Simulation summary

Compound; Symmetry; System; Functional; Remark; Surface formation energy [J m⁻²]
Cu3Sn; I4/mmm; (100) surface, 9.6 Å film; PBEsol; -; 1.22
Sn2InPd2RhY3; No. 38; (010) surface plane, 19.9 Å thick film; HSE06; doubtful: it includes the strain energy of another functional's geometry; 1.32